Computed values

1. Al8Ni4Pt2IrCu (C2/m): mBEEF (remark: doubtful: it includes the strain energy of another functional's geometry) ΔE_mix vs. R-3m IrPtNi2Al4 and R-3m CuPtNi2Al4 1.366 meV/atom